Relaxed structures from a DFT study of an adatom of Pd on free-standing monolayer GaS

They can include metastable forms and reference structures, such as a clean host or a free molecule. Learned potentials proposed many of the starting structures, and made any amorphous part.

A slab (Ga72PdS72, charge +1, net moment 1 μB), relaxed in HSE06:
145
Lattice="21.5908 0 0 -10.7954 18.6982 0 0 0 21" pbc="T T F"
S 0 2.127 7.367
S -1.804 5.21 7.437
S 1.804 5.21 7.437
S 0 8.321 7.447
S 8.992 11.414 7.443
S 12.599 11.414 7.443
S -7.183 14.533 7.436
S 7.184 14.533 7.435
S 10.796 14.52 7.409
S -8.973 17.646 7.4
S 8.973 17.646 7.4
S 3.605 2.074 7.46
S 7.2 2.076 7.466
S 10.796 2.076 7.468
S 14.391 2.076 7.466
S 17.986 2.074 7.46
S 5.399 5.191 7.455
S 8.997 5.189 7.46
S 12.594 5.189 7.46
S 16.192 5.191 7.455
S -3.599 8.315 7.451
S 3.6 8.315 7.451
S 7.195 8.304 7.452
S 10.796 8.302 7.451
S 14.396 8.304 7.452
S -5.394 11.424 7.452
S -1.799 11.433 7.456
S 1.799 11.433 7.456
S 5.394 11.424 7.452
S -3.596 14.547 7.461
S 0 14.549 7.465
S 3.596 14.547 7.461
S -5.396 17.663 7.477
S -1.8 17.663 7.471
S 1.8 17.663 7.471
S 5.396 17.663 7.476
Ga 0 0.03 8.339
Ga 7.206 0.007 8.538
Ga 10.796 0.003 8.537
Ga 14.385 0.007 8.538
Ga -1.798 3.134 8.482
Ga 1.798 3.134 8.482
Ga 5.41 3.123 8.525
Ga 9 3.118 8.532
Ga 12.591 3.118 8.532
Ga 16.182 3.123 8.525
Ga -3.604 6.241 8.514
Ga 0 6.246 8.504
Ga 3.604 6.241 8.514
Ga 7.2 6.231 8.522
Ga 10.796 6.228 8.524
Ga 14.391 6.231 8.522
Ga 5.399 9.347 8.518
Ga 8.996 9.336 8.515
Ga 12.595 9.336 8.515
Ga 16.192 9.347 8.518
Ga -1.8 9.355 8.517
Ga 1.8 9.355 8.517
Ga 10.796 12.442 8.496
Ga -3.597 12.465 8.522
Ga 0 12.469 8.525
Ga 3.597 12.465 8.522
Ga 7.195 12.453 8.509
Ga 14.396 12.453 8.509
Ga -5.394 15.575 8.52
Ga -1.797 15.584 8.533
Ga 1.797 15.584 8.533
Ga 5.394 15.575 8.52
Ga 8.997 15.56 8.454
Ga 12.594 15.56 8.454
Ga -7.205 18.695 8.502
Ga 7.205 18.695 8.502
Ga 0 0.092 10.771
Ga -1.806 3.145 10.946
Ga 1.806 3.145 10.946
Ga 9.005 15.505 10.913
Ga 12.586 15.505 10.913
Ga 7.209 0.009 11
Ga 10.796 0.004 11
Ga 14.382 0.009 11
Ga 3.654 0.05 10.983
Ga 17.937 0.05 10.983
Ga 5.417 3.134 10.987
Ga 9.001 3.12 10.995
Ga 12.59 3.12 10.995
Ga 16.174 3.134 10.987
Ga -3.604 6.242 10.976
Ga 0 6.247 10.966
Ga 3.604 6.242 10.976
Ga 7.201 6.234 10.985
Ga 10.796 6.229 10.986
Ga 14.39 6.234 10.984
Ga 5.399 9.347 10.981
Ga 8.995 9.333 10.977
Ga 12.596 9.333 10.977
Ga 16.192 9.347 10.981
Ga -1.8 9.354 10.98
Ga 1.8 9.354 10.98
Ga 7.196 12.448 10.972
Ga 10.796 12.418 10.961
Ga 14.395 12.448 10.973
Ga -3.599 12.465 10.984
Ga 0 12.468 10.987
Ga 3.599 12.465 10.984
Ga -5.399 15.578 10.98
Ga -1.799 15.583 10.995
Ga 1.799 15.583 10.995
Ga 5.399 15.578 10.98
S -9.086 17.644 11.937
S 9.086 17.644 11.937
S 0 2.066 11.988
S 3.589 2.098 12.047
S 18.002 2.098 12.047
S -1.796 5.196 12.034
S 1.796 5.196 12.034
S -3.598 8.313 12.047
S 0 8.312 12.043
S 3.598 8.313 12.047
S 10.796 8.308 12.05
S -5.402 11.427 12.048
S 5.402 11.427 12.048
S 8.996 11.417 12.041
S 12.595 11.417 12.041
S -7.216 14.544 12.034
S 7.216 14.544 12.034
S 10.796 14.521 12.02
S 7.196 2.083 12.066
S 10.796 2.08 12.065
S 14.395 2.083 12.066
S 5.396 5.201 12.054
S 8.996 5.196 12.057
S 12.595 5.196 12.057
S 16.195 5.201 12.054
S 7.196 8.309 12.051
S 14.395 8.309 12.051
S -1.801 11.429 12.051
S 1.802 11.429 12.051
S -3.609 14.546 12.054
S 0 14.544 12.059
S 3.609 14.546 12.054
S -5.408 17.66 12.062
S -1.801 17.659 12.067
S 1.801 17.659 12.067
S 5.408 17.66 12.062
Pd 10.796 17.665 13.633

A slab (Ga72PdS72, charge +1, net moment 1 μB), relaxed in HSE06:
145
Lattice="21.5908 0 0 -10.7954 18.6982 0 0 0 21" pbc="T T F"
S 0 2.124 7.366
S -1.804 5.207 7.43
S 1.804 5.207 7.43
S 5.398 5.189 7.445
S 8.996 5.188 7.447
S 12.595 5.188 7.448
S 16.192 5.189 7.445
S -3.6 8.312 7.44
S 0 8.319 7.435
S 3.6 8.312 7.44
S 7.195 8.304 7.441
S 10.795 8.302 7.44
S 14.396 8.304 7.441
S -5.395 11.424 7.441
S -1.799 11.431 7.441
S 1.799 11.431 7.441
S 5.395 11.424 7.441
S 8.992 11.414 7.436
S 12.599 11.414 7.436
S -7.185 14.532 7.429
S -3.598 14.545 7.447
S 3.598 14.545 7.447
S 7.185 14.532 7.429
S 10.795 14.517 7.407
S -8.975 17.646 7.395
S 8.975 17.645 7.395
S 3.604 2.071 7.459
S 7.197 2.075 7.454
S 10.795 2.074 7.455
S 14.393 2.075 7.454
S 17.987 2.072 7.459
S 0 14.548 7.451
S -5.398 17.662 7.471
S -1.802 17.661 7.457
S 1.802 17.662 7.457
S 5.398 17.662 7.471
Ga 0 0.026 8.334
Ga 8.997 15.559 8.448
Ga 12.593 15.559 8.448
Ga 7.206 0.006 8.528
Ga 10.795 0 8.521
Ga 14.385 0.006 8.528
Ga -1.798 3.134 8.479
Ga 1.798 3.134 8.479
Ga 5.409 3.123 8.518
Ga 8.999 3.117 8.518
Ga 12.591 3.117 8.518
Ga 16.181 3.123 8.518
Ga -3.604 6.239 8.505
Ga 0 6.245 8.494
Ga 3.604 6.239 8.504
Ga 7.199 6.23 8.51
Ga 10.795 6.227 8.511
Ga 14.392 6.23 8.51
Ga 5.398 9.346 8.507
Ga 8.995 9.334 8.505
Ga 12.596 9.334 8.505
Ga 16.192 9.346 8.507
Ga -1.8 9.353 8.504
Ga 1.8 9.353 8.504
Ga 10.795 12.438 8.492
Ga -3.596 12.464 8.509
Ga 0 12.467 8.51
Ga 3.596 12.464 8.509
Ga 7.194 12.451 8.502
Ga 14.397 12.451 8.502
Ga -5.393 15.573 8.512
Ga -1.799 15.582 8.518
Ga 1.799 15.582 8.517
Ga 5.393 15.573 8.512
Ga -7.207 18.691 8.5
Ga 7.207 18.691 8.5
Ga 0 0.09 10.768
Ga -1.805 3.143 10.942
Ga 1.805 3.143 10.942
Ga 9.003 15.506 10.907
Ga 12.588 15.506 10.906
Ga 3.65 0.044 10.981
Ga 7.208 0.009 10.99
Ga 10.795 0 10.984
Ga 14.383 0.009 10.99
Ga 17.941 0.043 10.98
Ga 5.416 3.131 10.98
Ga 9.001 3.119 10.981
Ga 12.59 3.119 10.981
Ga 16.175 3.131 10.98
Ga -3.604 6.24 10.967
Ga 0 6.248 10.956
Ga 3.604 6.24 10.967
Ga 7.201 6.233 10.973
Ga 10.795 6.228 10.974
Ga 14.39 6.233 10.973
Ga 5.399 9.346 10.969
Ga 8.995 9.331 10.968
Ga 12.595 9.331 10.968
Ga 16.192 9.346 10.969
Ga -1.8 9.353 10.966
Ga 1.8 9.353 10.966
Ga 7.196 12.448 10.965
Ga 10.795 12.416 10.957
Ga 14.395 12.447 10.965
Ga -3.598 12.464 10.971
Ga 0 12.466 10.972
Ga 3.598 12.464 10.971
Ga -5.397 15.575 10.972
Ga -1.8 15.582 10.979
Ga 1.8 15.582 10.979
Ga 5.397 15.575 10.971
S -9.088 17.64 11.937
S 9.087 17.64 11.937
S 0 2.064 11.986
S 3.589 2.096 12.041
S 10.795 2.077 12.049
S 18.002 2.096 12.04
S -1.796 5.197 12.026
S 1.795 5.197 12.026
S 5.396 5.2 12.045
S 8.996 5.195 12.044
S 12.595 5.195 12.045
S 16.194 5.2 12.045
S -3.598 8.312 12.036
S 0 8.313 12.032
S 3.598 8.312 12.036
S 7.196 8.308 12.04
S 10.795 8.305 12.04
S 14.395 8.308 12.04
S -5.4 11.427 12.037
S -1.8 11.428 12.038
S 1.8 11.428 12.038
S 5.4 11.427 12.037
S 8.995 11.414 12.035
S 12.596 11.414 12.035
S -7.214 14.543 12.026
S -3.606 14.542 12.043
S 0 14.543 12.043
S 3.606 14.543 12.043
S 7.214 14.543 12.026
S 10.796 14.52 12.014
S 7.197 2.082 12.056
S 14.393 2.082 12.056
S -5.407 17.657 12.053
S -1.801 17.657 12.053
S 1.801 17.657 12.053
S 5.406 17.657 12.053
Pd 10.795 17.583 13.634

A slab (Ga72PdS72), relaxed in HSE06:
145
Lattice="21.5908 0 0 -10.7954 18.6982 0 0 0 21" pbc="T T F"
S 7.188 2.074 7.725
S 10.785 2.076 7.718
S 14.383 2.078 7.745
S 5.382 5.198 7.744
S 8.98 5.198 7.725
S 12.581 5.2 7.722
S 16.178 5.201 7.738
S -3.604 8.317 7.732
S 7.185 8.316 7.733
S 10.781 8.319 7.721
S 14.382 8.319 7.722
S -5.401 11.433 7.722
S -1.8 11.425 7.74
S 1.797 11.424 7.744
S 5.394 11.432 7.745
S 8.986 11.437 7.739
S 12.583 11.438 7.729
S -3.602 14.547 7.738
S 0.001 14.543 7.738
S 3.601 14.546 7.747
S -7.2 14.551 7.736
S -1.804 17.659 7.737
S 1.803 17.661 7.746
S -0.004 2.075 7.849
S 3.572 2.082 7.826
S 17.978 2.079 7.812
S -1.808 5.196 7.797
S 1.789 5.169 7.812
S -0.004 8.303 7.756
S 3.588 8.303 7.756
S 7.203 14.559 7.766
S 10.784 14.556 7.756
S -9.02 17.677 7.838
S -5.411 17.665 7.757
S 5.405 17.664 7.772
S 9.023 17.688 7.859
Ga 7.193 0.003 8.807
Ga 10.791 0.004 8.798
Ga 14.391 0.003 8.822
Ga 5.412 3.125 8.817
Ga 8.986 3.118 8.786
Ga 12.571 3.124 8.79
Ga 16.157 3.135 8.821
Ga 19.781 3.12 8.841
Ga 0.002 6.242 8.849
Ga 3.597 6.232 8.839
Ga 7.185 6.238 8.8
Ga 10.779 6.242 8.786
Ga 14.372 6.245 8.792
Ga 17.962 6.253 8.813
Ga -1.806 9.351 8.81
Ga 1.795 9.35 8.818
Ga 5.391 9.352 8.809
Ga 8.985 9.356 8.796
Ga 12.579 9.358 8.787
Ga 16.181 9.359 8.789
Ga -3.604 12.467 8.797
Ga -0.001 12.467 8.805
Ga 3.595 12.466 8.81
Ga 7.192 12.472 8.814
Ga 10.786 12.472 8.807
Ga 14.389 12.469 8.792
Ga -5.402 15.583 8.811
Ga -1.8 15.582 8.802
Ga 1.798 15.582 8.809
Ga 5.395 15.579 8.828
Ga 12.594 15.564 8.832
Ga 1.789 3.115 8.932
Ga 8.999 15.579 8.861
Ga -7.191 18.691 8.873
Ga 7.186 18.692 8.875
Ga 0.012 0.021 8.975
Ga 8.996 3.119 11.248
Ga 12.548 3.126 11.25
Ga 10.777 6.244 11.247
Ga 12.576 9.359 11.248
Ga 7.209 -0.001 11.27
Ga 10.791 0.003 11.259
Ga 14.381 0.002 11.285
Ga 5.453 3.122 11.27
Ga 16.072 3.185 11.28
Ga 19.652 3.217 11.296
Ga 3.599 6.236 11.3
Ga 7.189 6.241 11.261
Ga 0 6.259 11.305
Ga 14.357 6.26 11.255
Ga 17.943 6.295 11.269
Ga -1.807 9.36 11.272
Ga 1.797 9.356 11.28
Ga 5.393 9.353 11.27
Ga 8.985 9.354 11.257
Ga 16.175 9.367 11.25
Ga -3.601 12.465 11.259
Ga -0.001 12.468 11.267
Ga 3.592 12.462 11.272
Ga 7.191 12.465 11.277
Ga 10.787 12.463 11.27
Ga 14.398 12.453 11.253
Ga 12.622 15.521 11.285
Ga -5.389 15.57 11.275
Ga -1.796 15.579 11.262
Ga 1.795 15.579 11.27
Ga 5.384 15.565 11.289
Ga 9 15.569 11.321
Ga -7.165 18.677 11.33
Ga 7.161 18.679 11.329
Ga 1.828 3.109 11.405
Ga 0.085 0.02 11.453
S 7.234 2.075 12.34
S 10.777 2.08 12.327
S 14.318 2.091 12.342
S 5.41 5.199 12.346
S 8.991 5.197 12.315
S 12.569 5.205 12.316
S 16.15 5.244 12.349
S 3.598 8.322 12.347
S 7.194 8.315 12.33
S 10.784 8.316 12.319
S 14.373 8.33 12.318
S -3.627 8.354 12.34
S -5.399 11.427 12.326
S -1.803 11.435 12.331
S 1.793 11.432 12.341
S 5.391 11.426 12.338
S 8.99 11.421 12.334
S 12.592 11.424 12.322
S -7.166 14.499 12.346
S -3.587 14.534 12.331
S -0.002 14.542 12.334
S 3.582 14.531 12.345
S -1.789 17.654 12.329
S 1.785 17.658 12.334
S 17.756 2.039 12.409
S 3.709 2.08 12.356
S 1.797 5.228 12.392
S -1.852 5.295 12.351
S -0.007 8.338 12.355
S 7.184 14.53 12.361
S 10.804 14.518 12.364
S -8.915 17.542 12.386
S -5.354 17.637 12.359
S 5.358 17.627 12.368
S 8.988 17.651 12.387
S 0.51 1.844 12.8
Pd 19.92 2.023 13.282

A slab (Ga72PdS72), relaxed in HSE06:
145
Lattice="21.5908 0 0 -10.7954 18.6982 0 0 0 21" pbc="T T F"
S 3.6 2.074 7.583
S 7.197 2.079 7.567
S 10.795 2.079 7.557
S 14.394 2.079 7.566
S 17.991 2.074 7.582
S -1.797 5.184 7.576
S 1.798 5.184 7.577
S 5.398 5.192 7.569
S 8.997 5.197 7.559
S 12.594 5.197 7.559
S 16.193 5.192 7.568
S -3.597 8.305 7.563
S 0 8.301 7.57
S 3.597 8.305 7.563
S 7.198 8.312 7.562
S 10.795 8.314 7.562
S 14.393 8.312 7.562
S -5.395 11.423 7.562
S -1.799 11.422 7.564
S 1.798 11.422 7.563
S 5.395 11.423 7.561
S 8.998 11.431 7.57
S 12.593 11.431 7.57
S -7.192 14.542 7.577
S -3.6 14.542 7.572
S 0 14.539 7.562
S 3.599 14.542 7.571
S 7.193 14.542 7.576
S 10.796 14.55 7.591
S -8.997 17.663 7.643
S -5.395 17.658 7.579
S -1.797 17.656 7.556
S 1.797 17.656 7.555
S 5.395 17.658 7.578
S 8.997 17.663 7.642
S 0 2.05 7.651
Ga 7.208 0 8.631
Ga 10.795 0 8.621
Ga 14.383 0 8.63
Ga 5.402 3.117 8.641
Ga 8.998 3.12 8.626
Ga 12.592 3.12 8.625
Ga 16.189 3.117 8.639
Ga -3.599 6.231 8.634
Ga 0 6.226 8.642
Ga 3.599 6.23 8.634
Ga 7.199 6.234 8.628
Ga 10.795 6.236 8.625
Ga 14.392 6.235 8.628
Ga -5.396 9.346 8.627
Ga -1.8 9.345 8.63
Ga 1.8 9.345 8.63
Ga 5.396 9.346 8.627
Ga 8.997 9.351 8.63
Ga 12.594 9.351 8.63
Ga -7.192 12.459 8.634
Ga -3.597 12.461 8.631
Ga 0 12.462 8.628
Ga 3.597 12.461 8.63
Ga 7.192 12.459 8.633
Ga 10.795 12.467 8.645
Ga -5.395 15.581 8.646
Ga -1.797 15.582 8.629
Ga 1.796 15.582 8.628
Ga 5.394 15.581 8.645
Ga 3.622 0.007 8.667
Ga 17.969 0.007 8.666
Ga 1.814 3.118 8.662
Ga 19.777 3.118 8.662
Ga -8.986 15.564 8.665
Ga 8.986 15.564 8.664
Ga 10.795 18.674 8.726
Ga 3.682 0.024 11.127
Ga 7.231 0 11.091
Ga 10.795 0.001 11.082
Ga 14.359 0.001 11.09
Ga 17.909 0.025 11.126
Ga 1.819 3.14 11.118
Ga 5.41 3.125 11.104
Ga 9.001 3.123 11.087
Ga 12.59 3.123 11.086
Ga 16.181 3.125 11.102
Ga 19.772 3.14 11.118
Ga -3.604 6.24 11.096
Ga 0 6.234 11.105
Ga 3.604 6.24 11.096
Ga 7.202 6.238 11.089
Ga 10.795 6.237 11.087
Ga 14.388 6.238 11.089
Ga -5.396 9.345 11.088
Ga -1.8 9.347 11.092
Ga 1.8 9.347 11.092
Ga 5.396 9.344 11.088
Ga 8.998 9.352 11.091
Ga 12.593 9.352 11.091
Ga -7.182 12.447 11.095
Ga 7.182 12.447 11.094
Ga -3.594 12.459 11.092
Ga 0 12.461 11.09
Ga 3.594 12.458 11.092
Ga 10.796 12.473 11.108
Ga -8.958 15.552 11.121
Ga -5.384 15.579 11.109
Ga -1.792 15.58 11.091
Ga 1.792 15.58 11.09
Ga 5.384 15.579 11.108
Ga 8.959 15.551 11.12
Ga 0 0.013 11.192
S 0 2.147 12.179
S 3.618 2.096 12.191
S 7.211 2.08 12.158
S 10.796 2.079 12.151
S 14.38 2.08 12.157
S 17.972 2.097 12.19
S -1.81 5.217 12.177
S 1.81 5.217 12.177
S 5.407 5.204 12.162
S 9 5.198 12.155
S 12.591 5.198 12.154
S 16.184 5.204 12.161
S -3.6 8.313 12.16
S 0 8.314 12.161
S 3.6 8.313 12.16
S 7.199 8.313 12.155
S 10.796 8.312 12.156
S 14.392 8.313 12.155
S -5.387 11.412 12.161
S -1.796 11.422 12.158
S 1.796 11.422 12.158
S 5.386 11.412 12.161
S 8.993 11.425 12.161
S 12.598 11.425 12.161
S -7.163 14.505 12.178
S -3.583 14.534 12.16
S 0 14.536 12.157
S 3.583 14.534 12.159
S 7.163 14.505 12.176
S 10.795 14.555 12.177
S -8.821 17.594 12.209
S 8.821 17.594 12.208
S -5.33 17.656 12.181
S -1.779 17.656 12.16
S 1.779 17.656 12.16
S 5.33 17.656 12.179
Pd 10.795 17.831 13.445

A slab (Ga72PdS72, charge -1, net moment 1 μB), relaxed in HSE06:
145
Lattice="21.5908 0 0 -10.7954 18.6982 0 0 0 21" pbc="T T F"
S 7.201 2.075 7.926
S 10.807 2.076 7.933
S 5.396 5.195 7.927
S 9.002 5.193 7.93
S 12.609 5.196 7.943
S -1.804 5.271 7.874
S -3.603 8.328 7.943
S 0.006 8.336 7.932
S 3.6 8.309 7.927
S 7.202 8.312 7.924
S 10.8 8.311 7.929
S 14.4 8.305 7.947
S -5.399 11.439 7.93
S -1.797 11.444 7.932
S 1.806 11.443 7.922
S 5.405 11.434 7.935
S 9 11.432 7.94
S 12.594 11.433 7.938
S -7.201 14.555 7.944
S -3.599 14.556 7.94
S 0.011 14.558 7.941
S 3.612 14.561 7.946
S -1.792 17.667 7.944
S 0.031 2.048 7.965
S 3.586 2.079 8.002
S 14.421 2.077 8.011
S 18.003 2.066 8.005
S 1.794 5.176 7.978
S 16.208 5.173 8.024
S 7.213 14.557 7.969
S 10.785 14.558 7.97
S -9.024 17.674 8.04
S -5.407 17.667 7.955
S 1.822 17.67 7.963
S 5.445 17.689 8.08
S 8.99 17.696 8.14
Ga 7.198 0.005 9.007
Ga 10.809 0.006 9.013
Ga 5.412 3.121 9.007
Ga 9.004 3.111 8.992
Ga 12.602 3.118 9.021
Ga -1.757 3.191 8.952
Ga -3.582 6.243 9.045
Ga -0.012 6.25 8.999
Ga 3.6 6.231 9.007
Ga 7.197 6.231 8.99
Ga 10.806 6.23 8.997
Ga 14.398 6.23 9.038
Ga 5.4 9.349 8.99
Ga 9 9.348 8.994
Ga 12.599 9.35 8.999
Ga -5.397 9.362 9.005
Ga -1.802 9.363 9.001
Ga 1.807 9.365 8.991
Ga -7.196 12.474 9.001
Ga -3.599 12.475 8.999
Ga 0.007 12.476 8.996
Ga 3.603 12.477 8.997
Ga 7.202 12.472 9.013
Ga 10.797 12.472 9.013
Ga -5.401 15.59 9.014
Ga -1.794 15.59 9.005
Ga 1.812 15.593 9.019
Ga 12.592 15.572 9.045
Ga 14.398 0.009 9.087
Ga 1.773 3.107 9.086
Ga 16.241 3.102 9.133
Ga 5.41 15.574 9.052
Ga 8.998 15.573 9.092
Ga -7.196 18.696 9.064
Ga 0.009 0.042 9.18
Ga 18.001 0.069 9.222
Ga 19.3 3.495 11.301
Ga 1.808 9.368 11.449
Ga 7.203 0.002 11.47
Ga 10.799 0.003 11.477
Ga 14.387 0.008 11.545
Ga 5.429 3.117 11.46
Ga 9.001 3.111 11.453
Ga 12.582 3.113 11.475
Ga 3.596 6.231 11.466
Ga 7.195 6.231 11.451
Ga 10.8 6.231 11.458
Ga 14.389 6.238 11.497
Ga -3.609 6.304 11.507
Ga -0.006 6.273 11.46
Ga 5.398 9.343 11.451
Ga 8.998 9.342 11.454
Ga 12.596 9.349 11.459
Ga -5.405 9.379 11.465
Ga -1.8 9.376 11.464
Ga -7.19 12.464 11.461
Ga -3.597 12.475 11.46
Ga 0.006 12.475 11.457
Ga 3.592 12.458 11.458
Ga 7.197 12.453 11.475
Ga 10.8 12.455 11.475
Ga 5.379 15.529 11.503
Ga 8.999 15.539 11.548
Ga 12.615 15.539 11.498
Ga -5.393 15.582 11.478
Ga -1.795 15.586 11.464
Ga 1.802 15.585 11.482
Ga -7.186 18.686 11.522
Ga 1.766 3.099 11.556
Ga 16.317 3.135 11.599
Ga 0.042 0.05 11.655
Ga 17.961 0.06 11.711
S 3.669 2.091 12.534
S 7.219 2.079 12.534
S 10.774 2.08 12.538
S 1.793 5.229 12.535
S 5.406 5.2 12.526
S 8.994 5.195 12.513
S 12.578 5.2 12.543
S 3.601 8.317 12.518
S 7.198 8.307 12.517
S 10.794 8.31 12.522
S 14.389 8.334 12.536
S 0.017 8.362 12.519
S -5.396 11.447 12.533
S 1.799 11.431 12.526
S 5.391 11.41 12.522
S 8.998 11.407 12.531
S 12.603 11.419 12.528
S -1.793 11.453 12.525
S -3.588 14.546 12.532
S -0.003 14.543 12.531
S -1.798 17.658 12.532
S 14.329 2.1 12.553
S 16.187 5.263 12.587
S -1.791 5.382 12.601
S -3.612 8.402 12.554
S -7.167 14.513 12.551
S 3.57 14.501 12.555
S 7.182 14.494 12.582
S 10.819 14.497 12.579
S 5.332 17.549 12.59
S -8.93 17.565 12.585
S -5.366 17.649 12.555
S 1.771 17.647 12.566
S 9.012 17.588 12.625
S 0.414 1.902 12.955
S 17.479 1.831 13.126
Pd 19.733 1.979 13.05

A slab (Ga72PdS72, charge -1, net moment 1 μB), relaxed in HSE06:
145
Lattice="21.5908 0 0 -10.7954 18.6982 0 0 0 21" pbc="T T F"
S 0 2.048 7.649
S 3.598 2.075 7.579
S 7.198 2.078 7.561
S 10.795 2.081 7.559
S 14.394 2.078 7.562
S 17.992 2.076 7.579
S -1.798 5.185 7.574
S 1.798 5.185 7.573
S 5.395 5.191 7.568
S 8.997 5.199 7.555
S 12.593 5.199 7.556
S 16.195 5.192 7.567
S -3.596 8.305 7.559
S 0 8.302 7.572
S 3.596 8.304 7.559
S 7.196 8.313 7.564
S 10.795 8.316 7.558
S 14.394 8.314 7.564
S -5.395 11.426 7.559
S -1.797 11.424 7.559
S 1.797 11.424 7.56
S 5.395 11.425 7.557
S 8.997 11.435 7.57
S 12.594 11.435 7.568
S -7.19 14.543 7.57
S -3.599 14.544 7.573
S 0 14.539 7.556
S 3.598 14.544 7.573
S 7.191 14.543 7.571
S 10.795 14.557 7.59
S -8.998 17.668 7.643
S -5.392 17.659 7.573
S -1.797 17.657 7.552
S 1.797 17.657 7.551
S 5.393 17.659 7.576
S 8.999 17.667 7.64
Ga 7.206 0.001 8.628
Ga 14.383 0.001 8.628
Ga 5.405 3.111 8.64
Ga 8.993 3.122 8.624
Ga 12.598 3.121 8.625
Ga 16.186 3.114 8.64
Ga -3.598 6.231 8.633
Ga 0.001 6.219 8.645
Ga 3.596 6.231 8.632
Ga 7.198 6.229 8.628
Ga 10.794 6.238 8.622
Ga 14.394 6.23 8.628
Ga -5.388 9.349 8.626
Ga -1.804 9.349 8.63
Ga 1.805 9.347 8.631
Ga 5.388 9.349 8.626
Ga 8.999 9.353 8.629
Ga 12.592 9.355 8.628
Ga -7.191 12.464 8.632
Ga -3.594 12.457 8.631
Ga -0.001 12.464 8.625
Ga 3.597 12.457 8.631
Ga 7.19 12.463 8.632
Ga 10.797 12.472 8.645
Ga -5.401 15.584 8.646
Ga -1.789 15.582 8.628
Ga 1.79 15.583 8.627
Ga 5.402 15.583 8.647
Ga 0.001 18.692 8.62
Ga 3.628 0.002 8.671
Ga 17.968 0.002 8.669
Ga 1.809 3.119 8.662
Ga 19.783 3.118 8.663
Ga -8.977 15.568 8.665
Ga 8.978 15.569 8.665
Ga 10.794 18.675 8.728
Ga 3.691 0.016 11.123
Ga 7.231 0.002 11.09
Ga 14.358 0.001 11.09
Ga 17.904 0.015 11.123
Ga -1.81 3.14 11.116
Ga 1.811 3.141 11.116
Ga 5.413 3.119 11.098
Ga 8.995 3.125 11.083
Ga 12.596 3.125 11.083
Ga 16.179 3.121 11.1
Ga -3.603 6.24 11.096
Ga 0.001 6.224 11.102
Ga 3.602 6.24 11.096
Ga 7.201 6.231 11.085
Ga 10.794 6.24 11.085
Ga 14.391 6.232 11.085
Ga -5.387 9.348 11.084
Ga 1.805 9.349 11.088
Ga 5.387 9.348 11.085
Ga -1.804 9.351 11.088
Ga 9 9.354 11.087
Ga 12.59 9.356 11.088
Ga -7.181 12.452 11.094
Ga -3.591 12.453 11.088
Ga -0.001 12.463 11.089
Ga 3.594 12.453 11.088
Ga 7.179 12.451 11.095
Ga 10.797 12.478 11.104
Ga -8.946 15.556 11.116
Ga -5.392 15.584 11.106
Ga -1.785 15.581 11.086
Ga 1.785 15.582 11.086
Ga 5.392 15.583 11.106
Ga 8.949 15.557 11.118
Ga 0.001 18.692 11.077
Ga -0.001 0.011 11.197
S 10.795 2.08 12.143
S 7.197 8.314 12.148
S 14.393 8.315 12.148
S 0 2.147 12.183
S 3.617 2.096 12.189
S 7.213 2.08 12.158
S 14.378 2.08 12.158
S 17.973 2.096 12.189
S -1.812 5.217 12.178
S 1.812 5.216 12.179
S 5.404 5.203 12.159
S 9.001 5.2 12.154
S 12.589 5.201 12.153
S 16.186 5.204 12.16
S -3.599 8.313 12.161
S 0 8.314 12.154
S 3.599 8.313 12.161
S 10.795 8.314 12.155
S -5.386 11.414 12.16
S -1.793 11.424 12.159
S 1.794 11.424 12.157
S 5.386 11.413 12.162
S 8.992 11.429 12.158
S 12.599 11.429 12.159
S -7.161 14.505 12.181
S -3.582 14.536 12.153
S 0 14.536 12.158
S 3.582 14.536 12.153
S 7.162 14.505 12.181
S 10.796 14.561 12.172
S -8.819 17.596 12.212
S 8.819 17.595 12.214
S -5.322 17.658 12.185
S -1.778 17.657 12.159
S 1.778 17.657 12.16
S 5.323 17.659 12.182
Pd 10.796 17.814 13.449
